When the (111) surface of Rb2PdF6 [Fm-3m] (9.9 Å film) is calculated with r2SCAN+D3(BJ)-ATM, the γ_surf is 0.19 J/m2. When the (11-20) surface of Ti4InSnC2 [No. 187] (film 7.8 angstroms in thickness) is calculated with LDA (remark: doubtful: it includes the strain energy of another functional's geometry), the γ_surf is 2.45 J/m2. When the (010) surface of Mg2Zn3S4Se [No. 8] (film 5.9 angstroms in thickness) is calculated with OFR2 (remark: doubtful: it includes the strain energy of another functional's geometry), the γ_surf is 0.59 J/m2. When the (10-10) surface of YPt2Sn [No. 194] (film 7.8 angstroms in thickness) is calculated with HISS (remark: doubtful: it includes the strain energy of another functional's geometry), the γ_surf is 1.86 J/m2. We ran MACE-MPA-0 (machine-learned potential) on the (001) surface of TiTa [No. 129] (film 12.9 angstroms in thickness) and found that its γ_surf is 1.53 J/m2. When the (001) surface of ZrTa5Mo6 [No. 71] (film 6.8 angstroms in thickness) is calculated with r2SCAN, the γ_surf is 2.95 J/m2. When the (110) surface of Rb2VF2Cl4 [No. 12] (film 5.6 angstroms in thickness) is calculated with PBEsol+SOC (remark: doubtful: it includes the strain energy of another functional's geometry), the γ_surf is 0.07 J/m2. We ran r2SCAN on the (100) surface of Sn2SbSe4 [No. 43] (film 3.5 angstroms in thickness) and found that its γ_surf is 0.25 J/m2. We ran r2SCAN+D3(BJ)-ATM on the (110) surface of In4HgTe3 [No. 13] (film 11.1 angstroms in thickness) (remark: doubtful: it includes the strain energy of another functional's geometry) and found that its γ_surf is 0.39 J/m2. We ran BLYP on the (110) surface of SrCa3Zn2 [No. 99] (film 10.5 angstroms in thickness) (remark: doubtful: it includes the strain energy of another functional's geometry) and found that its γ_surf is 0.54 J/m2. We ran MACE-MPA-0 (machine-learned potential) on the (10-10) surface of Y6MnAs2 [P-62m] (13.5 Å film) and found that its γ_surf is 0.75 J/m2. We ran PBEsol on the (010) surface of Ba2YS3 [No. 12] (film 6.3 angstroms in thickness) and found that its γ_surf is 0.97 J/m2. When the (10-10) surface of MgZrSb2 [No. 164] (film 14.1 angstroms in thickness) is calculated with r2SCAN+SOC (remark: doubtful: it includes the strain energy of another functional's geometry), the γ_surf is 0.80 J/m2. When the (11-20) surface of MgCd2STe2 [P3m1] (6.6 Å film) is calculated with HSE06, the γ_surf is 0.29 J/m2. We ran SevenNet-0 (machine-learned potential) on the (110) surface of Ag2CdSiSe2Te2 [No. 42] (film 15.1 angstroms in thickness) and found that its γ_surf is 0.23 J/m2. We ran PET-MAD-S 1.6 (machine-learned potential) on the (001) surface of Au3CuIn [No. 14] (film 16.6 angstroms in thickness) and found that its γ_surf is 0.86 J/m2. We ran HSEsol on the (110) surface of MoPt [Pmma] (4.6 Å film) (remark: doubtful: it includes the strain energy of another functional's geometry) and found that its γ_surf is 3.03 J/m2. When the (010) surface of FrHPo [Amm2] (12.5 Å film) is calculated with PBEsol (remark: doubtful), the γ_surf is 0.15 J/m2. When the (110) surface of Zr2AsN [No. 123] (film 5.0 angstroms in thickness) is calculated with r2SCAN, the γ_surf is 0.02 J/m2. When the (100) surface of Ag8As [No. 139] (film 8.7 angstroms in thickness) is calculated with LDA (remark: doubtful: it includes the strain energy of another functional's geometry), the γ_surf is 1.41 J/m2. We ran r2SCAN on the (100) surface of TlInF3 [No. 139] (film 4.3 angstroms in thickness) and found that its γ_surf is 0.27 J/m2. When the (101) surface of BaAlGeF [No. 129] (film 15.5 angstroms in thickness) is calculated with LDA (remark: doubtful: it includes the strain energy of another functional's geometry), the γ_surf is 0.86 J/m2. When the (100) surface of Zn3STe2 [Imm2] (12.4 Å film) is calculated with r2SCAN+SOC (remark: doubtful: it includes the strain energy of another functional's geometry), the γ_surf is 0.31 J/m2. When the (010) surface of vanadium dioxide [No. 2] (film 5.0 angstroms in thickness) is calculated with HSE06 (remark: doubtful: it includes the strain energy of another functional's geometry), the γ_surf is 0.46 J/m2. When the (11-20) surface of Ca3STe2 [P-3m1] (6.4 Å film) is calculated with PBEsol, the γ_surf is 0.76 J/m2. When the (110) surface of SrPtAs [No. 109] (film 13.6 angstroms in thickness) is calculated with TM (remark: doubtful: it includes the strain energy of another functional's geometry), the γ_surf is 0.96 J/m2. We ran HSE06 on the (100) surface of Zr4N5 [No. 87] (film 14.4 angstroms in thickness) (remark: doubtful: it includes the strain energy of another functional's geometry) and found that its γ_surf is 1.39 J/m2. We ran PBEsol on the (10-11) surface of BaBi2O6 [P-31m] (7.4 Å film) and found that its γ_surf is 0.65 J/m2. When the (001) surface of Pd3AuSn [No. 15] (film 9.2 angstroms in thickness) is calculated with MACE-MPA-0 (machine-learned potential), the γ_surf is 0.92 J/m2. We ran MS-B86bl on the (100) surface of YCo2Si2 [No. 139] (film 7.7 angstroms in thickness) (remark: doubtful: it includes the strain energy of another functional's geometry) and found that its γ_surf is 2.30 J/m2. When the (010) surface of Sr3In4Ge2 [No. 12] (film 9.2 angstroms in thickness) is calculated with PBEsol, the γ_surf is 0.77 J/m2. We ran PBEsol on the (001) surface of Cr4Ni [No. 69] (film 9.9 angstroms in thickness) and found that its γ_surf is 3.58 J/m2.